First-principles data

- ScCuMnGe2 [I-4m2]: HSE (remark: doubtful) Voigt–Reuss–Hill shear modulus 42.41 GPa, isotropic Young's modulus in the Voigt–Reuss–Hill (VRH) scheme 110.6 GPa, stiffness matrix element C11 150.9 GPa, stiffness matrix element C12 59.58 GPa, stiffness matrix element C13 64.10 GPa, stiffness matrix element C33 173.2 GPa
- rubidium calcium tin oxide Rb2CaSnO4 [#10]: r2SCAN+D3(BJ) theoretical bandgap energy 2.67 eV
- intermetallic CaIrGaZn [#160]: GGA-PBEsol mean density of states in a window of roughly ±0.2 eV centred on EF 0.552 states/eV per atom, average vF 4.736 10⁵ m/s, Voigt–Reuss–Hill shear modulus 24.40 GPa, isotropic Young's modulus in the Voigt–Reuss–Hill (VRH) scheme 65.72 GPa, stiffness matrix element C11 138.0 GPa, stiffness matrix element C12 86.92 GPa
- intermetallic Ti2MoGa2 [#12]: AM05 V/N 15.2 Å^3/atom
- rubidium strontium cadmium chloride Rb2SrCdCl6 [#225]: AK13 average high-frequency dielectric constant 2.303, directionally averaged long-wavelength refractive index 1.518, extraordinary minus ordinary refractive index 0.000
- lanthanum silver antimonide LaAgSb [#194]: GGA-PBEsol ρλ along the c-axis 12.29 10⁻¹⁶ Ω m²
- silicon ditelluride (SiTe2) [#15]: HSE06+D3 V/N 36.2 Å^3/atom
- K2AlGaS4 [C2]: GGA-PBEsol ΔEf -1.16 eV per atom
- B4PAs2Sb [#25], +1% biaxial strain in the (100) plane: HSE theoretical bandgap energy 1.29 eV
- In2GaBSbP3 [#25]: PET-OMAD-S (machine-learned potential) incompressibility 73 GPa
- intermetallic V4Cr [#166], +0.75% shear strain between [11-20] and [0001]: r²SCAN (remark: without LO-TO splitting) highest phonon wavenumber at q = 0 (without LO–TO splitting) 280 1/cm
- Tl2At3 [#141]: PET-MAD-S 1.6 (machine-learned potential) lowest q = 0 optical phonon frequency ν_opt (minus sign if imaginary) 15.99 1/cm
- cesium lead fluoride Cs2PbF6 [#164]: r²SCAN theoretical bandgap energy 4.52 eV
- RbFeO6Cl [P312]: GGA-PBEsol magnetic moment per atom 0.22 μB/atom
- lithium cadmium aluminum oxide LiCd2AlO4 [#121]: MACE-MPA-0 (machine-learned potential) V/N 13.7 Å^3/atom
- Mg3Zn3GeO8 [#12]: GGA-PBEsol (remark: without LO-TO splitting) highest phonon wavenumber at q = 0 (without LO–TO splitting) 592 1/cm
- CsLaTe2O8 [P-3m1]: PBE0 theoretical bandgap energy 5.57 eV
- sodium silver zirconium selenide NaAg3ZrSe4 [#215], -1% biaxial strain in the (111) plane: M08-HX theoretical Eg^dir 4.953 eV
- intermetallic Ti2Mo2Ru [#139]: rMS-RPBEl ΔEf -0.44 eV per atom
- strontium ruthenium silicide SrRuSi3 [#107]: GGA-PBEsol stiffness matrix element C33 180.9 GPa, stiffness matrix element C44 53.89 GPa, unscreened plasma energy averaged over polarisation directions 4.337 eV, bare in-plane plasma frequency ωp,ab 4.553 eV, ħω_p,c 3.870 eV, directionally averaged resistivity–mean free path product 15.15 10⁻¹⁶ Ω m²
- Be2Cd3SeS4 [#8]: r²SCAN V/N 21.0 Å^3/atom
- intermetallic SrZn2In [#216]: rSCAN V/N 23.1 Å^3/atom
- In2AlBAs4 [Amm2], +2.25% biaxial strain in the (001) plane: GGA-PBEsol lowest q = 0 optical phonon frequency ν_opt (minus sign if imaginary) 45.15 1/cm
- platinum palladium nickel silicide PtPdNi2Si2 [#99]: GGA-PBEsol bulk resistivity at room temperature 11.2 micro-ohm cm